DFT (LDA) predicts that Bi₂In₃S₆Sb in #8 has a ΔE_f of -0.37 eV per atom. DFT-HSE06 gives As₈CdSi₄Zn₃ in #5 a formation energy referenced to the I4̄2d phases of ZnSiAs₂ and CdSiAs₂ of 8.385 meV per atom. PBEsol+D3(BJ) predicts that AlGaH₂Na₂P₂ in #8 (remark: doubtful: it includes the strain energy of another functional's geometry) has a ΔE_f of -0.39 eV per atom. DFT-HSE06 predicts that the Co-Au-Cu-Sn compound CoAu₂CuSn₄ in #156 has a mean density of states in a window of roughly ±0.4 eV centred on E_F of 0.346 states/eV per atom. PBEsol+DMFT predicts that a C_O center in NOTi₆ in #148 (site fraction 1/4) has a maximum long-time d-shell magnetic moment in the paramagnetic phase of 0.123 μB and a largest equal-time local magnetic moment of any d shell of 1.615 μB. DFT-HSE06 gives K substituting for Sr (site 2 of 2) in Sr4Hf3ZrO12 in P-1 (1 in 8) a calculated largest energy gap near the Fermi level of 5.335 eV, a calculated ε(lowest unoccupied) − ε(highest occupied) of 0.000 eV, a total spin moment m_s of the cell of 1 μB and a maximum site-projected spin moment of 0.106 μB. SevenNet-0 (machine-learned potential) gives a neutral P_As center (site 2 of 3) in As₂Nb₃P in #44 (36 atoms per supercell, pure elements as reference) a ΔE_f of -0.60 eV. PBEsol+DMFT predicts that a Ga_B center (7-fold site) in FeB₄ (iron boride) in #194 (site fraction 1/32) has a maximum long-time d-shell magnetic moment in the paramagnetic phase of 0.677 μB and a largest equal-time local magnetic moment of any d shell of 1.816 μB. DFT-r2SCAN predicts that a Nb_Ta center (next to 6 Mo and 2 Ta) in Ta-Mo compound Ta₂Mo in #164 (site fraction 1/24) has a mean density of states in a window of roughly ±0.4 eV centred on E_F of 0.943 states/eV per atom. DFT-r2SCAN predicts that a Sn_As center (9-fold site) in CsRb₃Cu₂As₂ (cesium rubidium copper arsenide) in #6 (dopant: Sn, 25%) has a total spin moment m_s of the cell of 1 μB and a maximum site-projected spin moment of 0.147 μB. PET-OMAD-S (machine-learned potential) predicts that a neutral Vac_Te center in InGa₂Te₄ (indium gallium telluride) in #82 (35 atoms per supercell, pure elements as reference) has a ΔE_f of -0.65 eV. PET-OMat-S (machine-learned potential) gives an Y_Sn center in Ti-Sn compound Ti₅Sn₃ in #193 (site fraction 1/12) a substitution energy E_sub of 2.81 eV. DFT-r2SCAN predicts that the Y-Sc-Zn-In compound YScZnIn in #216 has a ΔE_f of -0.48 eV per atom. DFT-PBEsol gives an As₂B₂GaSb(100) slab in #44 (film thickness 3.5 Å) a surface energy per unit area of 0.67 J/m2. DFT-PBEsol predicts that a slab cut parallel to the (0001) plane of Fe-Ni compound Fe₇Ni₂ (around 7 Å thick, {111} surface in the parent cubic setting, substitutional Ru on the outermost Fe sites) has a mean nearest-neighbor separation of 2.358 Å, an out-of-plane distance between the outermost atoms of 6.179 Å and a distance from a substituent to the closest unsubstituted atom of the slab of 2.360 Å. DFT-PBEsol gives a neutral Vac_In center (site 1 of 3) in In₃Ga₂AlAs₆ (indium gallium aluminum arsenide) in #6 (24 atoms per supercell, pure elements as reference) (remark: doubtful) a ΔE_f of 2.86 eV. DFT-PBEsol gives the (110) surface of HfZr2Ag in P4/mmm (6.7 Å film) a mean density of states in a window of roughly ±0.2 eV centred on E_F of 1.556 states/eV per atom. r2SCAN+rVV10 predicts that Sr₂HfIrO₆ (strontium hafnium iridium oxide) in #12 has a mean density of states in a window of roughly ±0.4 eV centred on E_F of 0.332 states/eV per atom, a spin polarization near the Fermi level of -60.69 % and a maximum site-projected spin moment of 0.520 μB. DFT-HSE06 gives the (101̄0) surface of Sc₆IrAs₂ (scandium iridium arsenide) in #189 (film thickness 19.0 Å) a calculated energy gap of 0.00 eV. DFT-HSE06 predicts that a Sb_Si center (4-fold site) in Ca₂MgCu₄Si₃ (calcium magnesium copper silicide) in #115 (site fraction 1/12) has a substitution energy E_sub of -0.78 eV. SevenNet-0 (machine-learned potential) predicts that Y2NO in R-3m has a C44 of 86.27 GPa, a ν_H of 0.291, a polycrystalline longitudinal sound velocity of 6.625 km s⁻¹, a polycrystalline transverse sound velocity of 3.598 km s⁻¹ and a Debye temperature Θ_D from the average sound velocity of 490.6 K. DFT-PBEsol predicts that an Os_Ru center (site 2 of 2) in Mg₃RuO₆ (magnesium ruthenium oxide) in #148 (site fraction 1/4) has a substitution energy E_sub of -1.48 eV. DFT-HSE06 gives Au5AgGa2 in I4/mcm a mean density of states in a window of roughly ±0.4 eV centred on E_F of 0.199 states/eV per atom. DFT-HSE06 gives a Se_P center (site 1 of 2) in La₅P₄S in #12 (site fraction 1/12) a substitution energy E_sub of -1.05 eV. M11 predicts that CsMg₂Cd₂As₃ (cesium magnesium cadmium arsenide) in #47 has a calculated largest energy gap near the Fermi level of 5.324 eV and a calculated ε(lowest unoccupied) − ε(highest occupied) of 5.324 eV. DFT (LDA) gives TiTaNi2Al2Si2 in Pmm2 a mean density of states in a window of roughly ±0.4 eV centred on E_F of 0.673 states/eV per atom. DFT-HSE06 gives the (101̄1) surface of LaYO₃ (lanthanum yttrium oxide) in #191 (film thickness 8.1 Å) an ionization potential of 4.81 eV. DFT-PBEsol gives a neutral Vac_Si center (next to 1 Ge, 1 Si and 2 Sn) in GeSi₂Sn in #44 (supercell of 32 atoms) an avg. 1NN radial relaxation around the defect (+ outward, − inward) of -0.298 Å and a maximum change in position of a host atom of 0.478 Å. MACE-MPA-0 (machine-learned potential) predicts that a neutral S vacancy (next to 1 Cd, 1 Mg and 2 Zn) in MgCdZn4S6 in R3 (48-atom cell, from the pure elements) has a ΔE_f of 3.09 eV. DFT-PBEsol gives a neutral Vac_Ga center (4-fold site) in Ca-Ir-Ga-Al compound Ca₂Ir₄Ga₃Al in #115 (supercell of 30 atoms) a mean density of states in a window of roughly ±0.4 eV centred on E_F of 0.516 states/eV per atom. SOGGA gives a neutral Vac_I center (next to 2 Ag) in BaAgI₃ (barium silver iodide) in #12 (supercell of 30 atoms) (remark: doubtful: the moment doesn't fit the electron count, so bands are partly filled on this k-mesh) a total spin moment m_s of the cell of 0.557 μB and a maximum site-projected spin moment of 0.048 μB. r2SCAN+rVV10 gives a neutral Sc_Zn center in Sc-Pd-Ni-Zn compound Sc₄Pd₂NiZn in #166 (32 atoms per supercell, pure elements as reference) a ΔE_f of 1.78 eV.